Calculated properties

amorphous InGaZnO4 of low density (5.24 g/cm³), O atom (neighbours Ga at 2.05 Å (which has 5 O), In at 2.16 Å (5 O), In at 2.21 Å (4 O), In at 2.23 Å (5 O); 2.44 Å from the defect) at an O vacancy (charge 0; the missing O was bonded to 2 In and 1 Ga; nearest metals In at 2.4 Å, In at 2.5 Å, Ga at 3.1 Å, Ga at 3.4 Å and In at 3.5 Å), 1 eV broadening, energy scale calibrated to ZnO's measured peak by LAK with a full core hole on r²SCAN geometries (remark: not checked against measurements; a learned potential made the glass) => absolute height of the 1st of 3 peaks in the oxygen K-edge absorption spectrum 1.07 Mb, maximum cross-section σ_max of O K-edge absorption peak 2 of 3 0.86 Mb, O K-edge XAS peak height (absolute cross section, 3rd of 3 peaks) 0.46 Mb